DFT results

* monoclinic HfO2 [P21/c], Ca on Hf's site next to Ti on Hf's site: r²SCAN binding energy (positive if they attract) (Ca_Hf(-2) + Ti_Hf(0) → Ca_Hf–Ti_Hf(-2)) 0.30 eV, binding energy (positive if they attract) (Ca_Hf(-2) + Ti_Hf(-1) → Ca_Hf–Ti_Hf(-3)) -0.29 eV
* theta-Al$_2$O$_3$, vacancy-Si pair (v$_{\mathrm{Al}}$–Si$_{\mathrm{Al}}$): PBE0 (remark: the host may rearrange around Si_Al–v_Al(+1)) binding energy (positive if they attract) (Si_Al(+1) + v_Al(0) → Si_Al–v_Al(+1)) -0.17 eV